r2SCAN predicts that vanadium replacing Sn in Ba3HfSn2O9 (No. 164) (1 in 6) has a total magnetization of the cell of 1 μ_B and a highest spin moment of any atom of 0.906 μ_B.
PBEsol predicts that the neutral point defect V_{O} (site 1 of 3) in Sr2MnWO6 (No. 14) (40-atom cell) (remark: not the ground state) has a total magnetization of the cell of 18 μ_B and a highest spin moment of any atom of 4.023 μ_B.
HSE06 predicts that the neutral point defect V_{Cd} in Cd4FeOSe4 (No. 82) (30-atom cell) has a total magnetization of the cell of 14 μ_B and a highest spin moment of any atom of 3.908 μ_B.
r2SCAN predicts that the neutral point defect Bi_{Na} in bismuth sodium titanate (No. 146) (40-atom cell) (remark: doubtful: the moment doesn't fit the electron count, so bands are partly filled on this k-mesh) has a total magnetization of the cell of 1.333 μ_B and a highest spin moment of any atom of 0.243 μ_B.
B3LYP gives the neutral point defect V_{In} (site 6 of 8) in ordered InAs0.375Sb0.625 (No. 160) (48-atom cell) (remark: doubtful: the moment doesn't fit the electron count, so bands are partly filled on this k-mesh) a total magnetization of the cell of 1.5 μ_B and a highest spin moment of any atom of 0.093 μ_B.
HSE06 gives S substituting for O (next to 2 Hf and 1 W) in Hf2WTiO8 (C2) (1 in 24) a total magnetization of the cell of 6 μ_B.
PBEsol gives the point defect Mn_{Ca} in scheelite calcium tungstate (12.5% Mn) a total magnetization of the cell of 5 μ_B and a highest spin moment of any atom of 4.422 μ_B.
r2SCAN predicts that the point defect Cd_{In} in Sr3InCrO6 (No. 167) (1 in 4) (remark: not the ground state) has a total magnetization of the cell of 11 μ_B.
SOGGA11 gives Fe substituting for Hf in cotunnite HfO2 (Pnma) (1 in 8) a total magnetization of the cell of 4 μ_B and a highest spin moment of any atom of 3.017 μ_B.
r2SCAN gives the point defect Br_{S} (next to 2 Te and 1 Zr) in a sheet of ZrTeS4 (1 in 48) a total magnetization of the cell of 1 μ_B and a highest spin moment of any atom of 0.173 μ_B.
r2SCAN predicts that the point defect F_{O} (next to 2 Al and 1 Ti) in Al4TiGeO10 (No. 38) (1 in 30) has a total magnetization of the cell of 1 μ_B and a highest spin moment of any atom of 0.617 μ_B.
r2SCAN gives vanadium replacing Si (site 2 of 2) in coesite (silica) (1 in 8) a total magnetization of the cell of 1 μ_B and a highest spin moment of any atom of 0.790 μ_B.
r2SCAN predicts that the neutral point defect V_{La} in LaScFe2O6 (No. 146) (40-atom cell) has a total magnetization of the cell of 37 μ_B and a highest spin moment of any atom of 3.960 μ_B.
LDA gives the neutral point defect V_{Ge} (site 1 of 3) in gamma-lead tetragermanate (28-atom cell) a total magnetization of the cell of 0.000 μ_B and a highest spin moment of any atom of 0.000 μ_B.
PBEsol predicts that the point defect Ta_{Mo} in Rb3NaMo2O8 (No. 164) (1 in 6) has a total magnetization of the cell of 1 μ_B and a highest spin moment of any atom of 0.329 μ_B.
rVV10 gives the point defect Sb_{S} (site 6 of 6) in HfZrTiS6 (No. 156) (1 in 24) (remark: doubtful: the moment doesn't fit the electron count, so bands are partly filled on this k-mesh) a total magnetization of the cell of 0.515 μ_B and a highest spin moment of any atom of 0.133 μ_B.
r²SCAN+D3(BJ)-ATM predicts that Ir substituting for Sr (4-fold site) in SrHfO3 (Cmcm) (1 in 8) has a total magnetization of the cell of 3 μ_B and a highest spin moment of any atom of 2.054 μ_B.
r2SCAN gives the point defect Pd_{Al} (4-fold site) in dicalcium aluminate (No. 46) (1 in 8) a total magnetization of the cell of 1 μ_B and a highest spin moment of any atom of 0.498 μ_B.
HSE06 gives Fe substituting for In in PtIn2 (Fm-3m) (1 in 16) (remark: doubtful) a total magnetization of the cell of 3.176 μ_B.
r²SCAN+D3(BJ) predicts that the neutral point defect P_{Ga} (site 1 of 4) in ordered Ga0.5Al0.5P (No. 5) (32-atom cell) (remark: doubtful) has a total magnetization of the cell of 0.222 μ_B and a highest spin moment of any atom of 0.032 μ_B.
PBEsol gives the point defect Ir_{Ta} in Ba3SrTa2O9 (No. 164) (1 in 4) a total magnetization of the cell of 2 μ_B and a highest spin moment of any atom of 0.866 μ_B.
PBEsol gives a neutral F vacancy (5-fold site) in Cs2AgF5 (P4/mmm) (32-atom cell) a total magnetization of the cell of 3 μ_B and a highest spin moment of any atom of 0.600 μ_B.
PBEsol gives P substituting for S (2-fold site) in SrB2S4 (R-3) (1 in 24) a total magnetization of the cell of 1 μ_B and a highest spin moment of any atom of 0.196 μ_B.
OFR2 gives the point defect Ti_{Bi} in bismuth germanate (No. 220) (1 in 8) a total magnetization of the cell of 1 μ_B and a highest spin moment of any atom of 0.803 μ_B.
r2SCAN gives Zr substituting for Ta in Ca2Ta2O7 (C2/m) (1 in 6) a total magnetization of the cell of 1 μ_B and a highest spin moment of any atom of 0.406 μ_B.
r²SCAN+D3(BJ) gives the point defect Rh_{Mo} in 2H-molybdenum diselenide (No. 194) (1 in 8) a total magnetization of the cell of 3 μ_B and a highest spin moment of any atom of 0.821 μ_B.
PBEsol gives Pd substituting for Ge in GeSb2Te4 (R3m) (1 in 7) a total magnetization of the cell of 0.001 μ_B and a highest spin moment of any atom of 0.000 μ_B.
PBEsol predicts that the point defect Re_{Ge} in α-germanium telluride (No. 160) (1 in 27) has a total magnetization of the cell of 0.997 μ_B and a highest spin moment of any atom of 0.412 μ_B.
r2SCAN gives Cr substituting for Mg in MgO (Fm-3m) (1 in 27) a total magnetization of the cell of 4 μ_B and a highest spin moment of any atom of 3.320 μ_B.
PBEsol+U gives the point defect As_{Si} in ilmenite-type magnesium metasilicate (1 in 8) a total magnetization of the cell of 1 μ_B and a highest spin moment of any atom of 0.243 μ_B.
PBEsol predicts that the point defect Zr_{Zn} in zinc telluride (No. 181) (1 in 12) (remark: doubtful: the moment doesn't fit the electron count, so bands are partly filled on this k-mesh) has a total magnetization of the cell of 0.997 μ_B and a highest spin moment of any atom of 0.493 μ_B.
r2SCAN gives the neutral point defect V_{Zn} (site 3 of 3) in CdZn5O6 (No. 12) (24-atom cell) a total magnetization of the cell of 2 μ_B and a highest spin moment of any atom of 0.188 μ_B.